First-principles data

- non-crystalline HfO₂ with 6.7 surface OH groups per square nanometer, reaction [C6H6N]* + HfCp(OMe)3 → OMe* + [C6H6N]Hf(C5H5)(OMe)2 (HfCp(OMe)3 = (cyclopentadienyl)trimethoxohafnium) at a full inhibitor layer of aniline (bound by aniline + OH* → C6H6N* + H2O; 4.2 per nm²), less one molecule per cell,, cell footprint 1.19 nm²: ωB97M-V//r2SCAN+rVV10 (remark: not checked against measurements; from a constrained structure, not a true saddle; one patch of a glass that a learned potential made; the products lie above the transition state) transition-state energy (relative to the separated reactants) -0.40 eV